Simulation summary

Task: estimate the harmonic transition-state theory on r2SCAN+rVV10//rev-vdW-DF2 result for MoCl5(a) → MoCl4(a) + Cl(a) on the Mo(110) surface with a preadsorbed hydrogen density of 5.3 atoms/nm² (in-plane cell area 1.12 nm²) (remark: the same calculation in rev-vdW-DF2 missed its lab check on clean surfaces' barriers; it may split as it lands; may be too fast, as any rise to the separated fragments isn't counted; further bonds break past the saddle).
Answer: log10 of the rate constant of the forward reaction in s⁻¹ at 200 °C 12.2, log10 of the rate constant of the forward reaction in s⁻¹ at 300 °C 12.2 and log10 of the rate constant of the forward reaction in s⁻¹ at 400 °C 12.2

Task: estimate the harmonic transition-state theory on optB88-vdW//rev-vdW-DF2 result for the reaction Al(N(CH3)2)F* → Al(N(CH3)2)* + F* on Al-terminated Al3Ti(110) (remark: the same calculation in rev-vdW-DF2 missed its lab check on barriers).
Answer: log10 of the rate constant of the forward reaction in s⁻¹ at 200 °C 1.8, log10 of the rate constant of the forward reaction in s⁻¹ at 300 °C 3.7, log10 of the rate constant of the forward reaction in s⁻¹ at 400 °C 5.1 and log₁₀(k_−1/s⁻¹), reverse step, per site with θ = 1 for each reacting adsorbate, T = 300 °C 12.0

Q: What does harmonic transition-state theory on rev-vdW-DF2 give for the reaction CH3N(CH)CHCH(O)N(CH3)CH3* → CH3N(C)CHCH(O)N(CH3)CH3* + H* on Co(0001) (remark: this method missed its lab check on barriers)?
A: The log10 of the rate constant of the forward reaction in s⁻¹ at 200 °C is 9.8, the log10 of the rate constant of the forward reaction in s⁻¹ at 300 °C is 10.4, the log10 of the rate constant of the forward reaction in s⁻¹ at 400 °C is 10.9 and the log₁₀(k_−1/s⁻¹), reverse step, per site with θ = 1 for each reacting adsorbate, T = 300 °C is 7.9.

Task: estimate the harmonic transition-state theory on RPBE//rev-vdW-DF2 result for the reaction MeCpH* → (MeCp)* + H* on Ir(211) (MeCpH: 1-methylcyclopentadiene).
Answer: log10 of the rate constant of the forward reaction in s⁻¹ at 200 °C 5.7, log10 of the rate constant of the forward reaction in s⁻¹ at 300 °C 7.0, log10 of the rate constant of the forward reaction in s⁻¹ at 400 °C 7.9, log₁₀(k_−1/s⁻¹), reverse step, per site with θ = 1 for each reacting adsorbate, T = 300 °C 3.8 and common logarithm of the reaction probability per molecule striking the surface from the gas at 300 °C 0.0

Task: estimate the harmonic transition-state theory on optB88-vdW//rev-vdW-DF2 result for the reaction Mo((CH3)3CN)2(N(CH3)2)(NH3)* → Mo((CH3)3CN)2(NH3)* + N(CH3)2* on Mo/N-terminated β-Mo2N(001) (remark: the same calculation in rev-vdW-DF2 missed its lab check on barriers; the program warned about an electronic state; the barrier may be too low, as DFT didn't follow the whole path).
Answer: log10 of the rate constant of the forward reaction in s⁻¹ at 200 °C 4.3, log10 of the rate constant of the forward reaction in s⁻¹ at 300 °C 5.9, log10 of the rate constant of the forward reaction in s⁻¹ at 400 °C 7.1 and log₁₀(k_−1/s⁻¹), reverse step, per site with θ = 1 for each reacting adsorbate, T = 300 °C 4.3

Task: estimate the harmonic transition-state theory on optB88-vdW//rev-vdW-DF2 result for C2H2* → 2 CH* on Si-precovered Rh(111) (15.9 Si/nm²) (in-plane cell area 1.01 nm²) (remark: the same calculation in rev-vdW-DF2 missed its lab check on clean surfaces' barriers).
Answer: log10 of the rate constant of the forward reaction in s⁻¹ at 200 °C 2.4, log10 of the rate constant of the forward reaction in s⁻¹ at 300 °C 4.3, log10 of the rate constant of the forward reaction in s⁻¹ at 400 °C 5.6, log₁₀(k_−1/s⁻¹), reverse step, per site with θ = 1 for each reacting adsorbate, T = 300 °C 0.9 and common logarithm of the reaction probability per molecule striking the surface from the gas at 300 °C 0.0

Task: estimate the harmonic transition-state theory on RPBE//rev-vdW-DF2 result for the reaction HN(CH3)2* → N(CH3)2* + H* on Al/Sc-terminated Al3Sc(111).
Answer: log10 of the rate constant of the forward reaction in s⁻¹ at 200 °C 3.2, log10 of the rate constant of the forward reaction in s⁻¹ at 300 °C 5.0, log10 of the rate constant of the forward reaction in s⁻¹ at 400 °C 6.3, log₁₀(k_−1/s⁻¹), reverse step, per site with θ = 1 for each reacting adsorbate, T = 300 °C 5.6 and common logarithm of the reaction probability per molecule striking the surface from the gas at 300 °C -8.0

Task: estimate the harmonic transition-state theory on optB88-vdW//rev-vdW-DF2 result for the reaction SiClF2* → SiClF* + F* on Si-terminated NiSi2(111) (remark: the same calculation in rev-vdW-DF2 missed its lab check on barriers).
Answer: log10 of the rate constant of the forward reaction in s⁻¹ at 200 °C 1.1, log10 of the rate constant of the forward reaction in s⁻¹ at 300 °C 3.1, log10 of the rate constant of the forward reaction in s⁻¹ at 400 °C 4.5 and log₁₀(k_−1/s⁻¹), reverse step, per site with θ = 1 for each reacting adsorbate, T = 300 °C 5.2